DFT results

formula	system	theory	remark	result
bare Ru(0001) slab	surface Ru atom (bonded to 9 Ru, and to N of the adsorbate; level with the adsorbate-free surface's top heavy atom; one of 2 alike) beside intact adsorbed N2H4, coverage 0.99 per nm²	RPBE ΔSCF on r²SCAN+rVV10 geometries	-	core-level Ru 3d5/2 binding energy (from the Fermi level, calibrated to one measured line) 279.83 eV; core-level Ru 3d5/2 binding-energy shift (relative to the substrate's own line) -0.17 eV
amorphous InGaZnO4 (cooled at 270 K/ps)	O atom (bonded to 2 In and 1 Ga; 3.34 Å from the defect) at interstitial H (charge -1; as a hydroxyl; nearest metals Zn at 2.4 Å, Ga at 2.4 Å, Ga at 2.5 Å, In at 2.7 Å and Zn at 2.7 Å)	LAK on r²SCAN geometries	such values missed their lab check; a learned potential made the glass; the structure isn't a minimum in HSE06; it may ionize in a larger cell; metals trap two of the electrons, and in HSE06 such forms are almost never as stable as charge +1	quadrupole coupling C_Q of ¹⁷O 5.24 MHz